First-principles data

La₃Ni₇Ga₂ (space group R-3m) by r2SCAN → plasma frequency ω_p 2.63 eV, v_F,rms 3.10 ×10⁵ m/s, bulk resistivity × electron mean free path 23.7 ×10⁻¹⁶ Ω m², plasma frequency along the direction where it is lowest 2.34 eV, largest intraband plasma frequency 3.12 eV, ρ × λ (best axis) 16.3 ×10⁻¹⁶ Ω m²
C₁₃H₁₆ClNOS (space group P-1) by r2SCAN+rVV10 → shortest H–O distance 0.99 Å, shortest C–H distance 1.08 Å, shortest C–N distance 1.33 Å, C–C nearest-neighbor distance 1.37 Å, shortest C–S distance 1.68 Å, shortest H–Cl distance 2.04 Å
Sr5Zn2Sn (space group I4/mcm) by r2SCAN → net spin magnetisation including spin-orbit coupling 0.89 μB per formula unit
Zr₂NbGa (space group P4/mmm) by r2SCAN → resistivity–mean free path product along the worst axis 16.5 ×10⁻¹⁶ Ω m²
C7H11NO8Sr (space group P-1) by r2SCAN+rVV10 → formation energy relative to the convex hull 113 meV atom⁻¹, E_coh per atom 4.84 eV atom⁻¹, ρ_calc 2.12 g/cm³
Y6Mg5Au (space group Cmmm) by r2SCAN (remark: metallic, and in good metals electrons carry most of the heat) → ratio of bulk modulus to shear modulus 1.74, longitudinal sound velocity 4.42 km/s, shear-wave speed c_s 2.52 km/s, Debye-averaged speed of sound 2.80 km/s, Debye temperature 279 K, κ_min 0.59 W m⁻¹ K⁻¹
KAgCeBr6 (space group P-31c) by r2SCAN+rVV10 → centroid of the occupied Ce 4f PDOS (E_VBM = 0) -1.29 eV, Br 4p orbital occupancy per atom 5.4, centroid of the occupied Br 4p PDOS (E_VBM = 0) -1.91 eV
K₃NaZn₂Sn₂ (space group Pm) by r2SCAN shifted to the HSE06 gap → refractive index at 589 nm for light polarized at 23° to a 3.59, n (E ∥ b, λ = 589 nm) 4.60, n (λ = 589 nm, E at 38° to c) 5.08
C₁₀H₁₈N₂NiO₈ (space group P2₁/c) by r2SCAN+rVV10 → local magnetic moment on Ni 1.68 Bohr magnetons
Ca2ScWO6 (space group P21/c) by r2SCAN+U → Sc 3d orbital occupancy per atom 1.2, centroid of the occupied Sc 3d PDOS (E_VBM = 0) -4.92 eV, W 5d orbital occupancy per atom 3.2, centroid of the occupied W 5d PDOS (E_VBM = 0) -5.60 eV, O 2p orbital occupancy per atom 5.1, centroid of the occupied O 2p PDOS (E_VBM = 0) -4.43 eV
WRh3Pt (space group P-1) by r2SCAN → V/N 14.4 Å³ per atom
Dy₂ZnS₄ (space group Pnma) by r2SCAN → E_f -1.98 eV atom⁻¹
Y₂O₃ (space group P2₁/m) by r2SCAN shifted to the HSE06 gap → direct absorption onset at α = 1 μm⁻¹ 5.08 eV, computed optical absorption onset relative to E_g 0.73 eV, direct absorption onset at α = 10 μm⁻¹ 5.75 eV, α_dir(589 nm) 0.00 per μm, theoretical maximum power conversion efficiency of a 0.5 μm thick solar cell from direct absorption 0.0 %
Na₂MgUSe₄ (space group P2/m) by r2SCAN+rVV10 → electron effective mass along [100] 2.3 m0, electron effective mass along the b axis 2.3 m0
Nd₃CuSnSe₇ (space group P6₃) by r2SCAN+rVV10 → bulk modulus B 55 GPa
Mn₃CoB₄ (space group Pm) by r2SCAN → Fermi-level DOS projected onto Mn 3d orbitals (per eV per Mn atom) 0.51, Fermi-level DOS projected onto Co 3d orbitals (per eV per Co atom) 0.62, Fermi-level DOS projected onto B 2p orbitals (per eV per B atom) 0.073